Task: estimate the r²SCAN-L result for a neutral missing tungsten atom (site 3 of 3) in NbW3S6Se2 (#156) (48 atoms per supercell, pure elements as reference) (remark: doubtful: it includes the strain energy of another functional's geometry).
Answer: formation enthalpy 4.98 eV

Q: What does AM05 give for a neutral missing antimony atom (site 3 of 5) in In7PAsSb5 (#1) (28 atoms per supercell, pure elements as reference) (remark: doubtful: it includes the strain energy of another functional's geometry)?
A: The formation enthalpy is 2.21 eV.